β-Ga2O3 (space group C2/m), vacancy of Ga next to a vacancy of O by PBE0 (remark: v_Ga–v_O can rearrange into a lower defect) -> metastable (+1/0) donor level above the valence band 1.31 eV
YBS3O12 (space group C2/c), O_i, growth conditions giving the lowest defect formation energy by r2SCAN with HSE06 band edges -> defect formation energy at the valence band maximum (q = +2) 2.12 eV, defect formation energy at the valence band maximum (q = +1) 2.31 eV, defect formation energy at the valence band maximum (q = 0) 3.89 eV, defect formation energy at the valence band maximum (q = -1) 7.37 eV, defect formation energy at the valence band maximum (q = -2) 11.34 eV
monoclinic HfO2 (space group P21/c), (C_O + Zr_Hf) complex by DFT-HSE06 -> (+4/+3) transition level above the valence band 2.61 eV, (+4/+3) transition level below the conduction band 3.08 eV, (+3/+1) transition level above the valence band 2.84 eV, (+3/+1) transition level below the conduction band 2.85 eV, (+1/-2) transition level above the valence band 2.97 eV, (+1/-2) transition level below the conduction band 2.72 eV
SrMg2N2 (space group P-3m1), V_Mg by r2SCAN with HSE06 band edges -> (-1/-2) double acceptor level above the valence band 0.95 eV, (-1/-2) double acceptor level below the conduction band 1.96 eV